Simulation summary

When niobium disulfide (NbS2) in P-3m1 is calculated with MACE-MPA-0 (machine-learned potential) (remark: doubtful: it includes the strain energy of another functional's geometry), the E_form is -0.94 eV atom⁻¹. Experiment gives NbS2 (phase not stated) a formation enthalpy of -356 kJ/mol, or -1.23 eV/atom (298.15 K).